* orthorhombic Tl₂GeI₄ (P2₁2₁2): DD-r2SCANH with spin-orbit coupling calculated band gap 2.89 eV
* orthorhombic rubidium niobium oxide Rb₃NbO₄ (Pmn2₁): GW (G₀W₀@r2SCAN) calculated band gap 5.86 eV
* CuSiSe2Br (Pmn21): TASK calculated band gap 0.71 eV
* tetragonal Zn₂SeIBr (P4₂mc): HSE06+D3 calculated band gap 3.02 eV